Computed values

Crystal  Space group  Case  Theory  Remark  Result
tetragonal Sc4RhGa3 intermetallic  P4/mmm  (110) face, 11.6 Å slab  optB88-vdW  -  calculated band gap 0.0 eV
trigonal Ta5NbC6 (tantalum niobium carbide)  P-3m1  neutral vacant Ta site (site 2 of 3), 48-atom simulation cell, with respect to the elemental phases  r²SCAN  doubtful  formation energy 4.0 eV
tetragonal Sr4PbS5 (strontium lead sulfide)  I4/m  (110) face, 6.7 Å slab  r²SCAN  -  electron affinity 1.5 eV
monoclinic Y4N2SSe2  C2/m  -  HSE06  -  calculated band gap 2.4 eV
tetragonal ordered Ga0.8Al0.2Sb  I-4  -  PBEsol  -  lattice constant a 9.677 Å; lattice constant c 6.120 Å; density 5.301 g/cm³; mean distance to the nearest neighbour 2.648 Å; shortest distance between two atoms 2.646 Å
WPd3  -  (100) film, about 9 Å thick ({0001} on the underlying hexagonal axes)  HSE12s  -  density of states within about 0.2 eV of the Fermi level 0.617 states/eV per atom
orthorhombic TaW3Mo4 intermetallic  Pmmm  neutral vacant W site (site 1 of 2), 32-atom host supercell  LDA  -  density of states within about 0.4 eV of the Fermi level 0.603 states/eV per atom
Ti3Cu  P4/mmm  neutral Cu-on-Ti antisite (next to 4 Cu and 8 Ti), 32-atom cell  HSE06  doubtful: the average over energy may be far from the value at the Fermi level itself, and can even change the other way  density of states within about 0.4 eV of the Fermi level 0.683 states/eV per atom
CdCo2F6  P-31m  (10-11) surface, 13.2 Å film  PBEsol  -  net magnetic moment 0.7 μB per atom
cubic BaInO3 (barium indium oxide)  Pm-3m  neutral vacant Ba site, 35-atom host supercell  HSE06  -  density of states within about 0.4 eV of the Fermi level 0.780 states/eV per atom
HfMoGa6  P4/mmm  Ta substituting for Hf, 1 in 4  r²SCAN  -  density of states within about 0.4 eV of the Fermi level 0.374 states/eV per atom
monoclinic Y2Au2SiGe  Cm  -  r2SCAN+SOC  doubtful: the average over energy may be far from the value at the Fermi level itself, and can even change the other way  density of states within about 0.4 eV of the Fermi level 0.375 states/eV per atom
tetragonal K2CdSnS4 (potassium cadmium tin sulfide)  I-42m  (001) face, 16.8 Å slab  HSE06  -  ionization potential 6.3 eV
Pt2Al3  P-3m1  -  PBEsol  -  density of states within about 0.2 eV of the Fermi level 0.174 states/eV per atom
orthorhombic TiRh2 intermetallic  Pnma  (100) face, 10.5 Å slab  r2SCAN-L  -  work function 4.2 eV
Mg3Pd2In  P4/mmm  (110) surface, 4.4 Å film  rev-vdW-DF2  doubtful: it includes the strain energy of another functional's geometry  surface energy 1.0 J/m²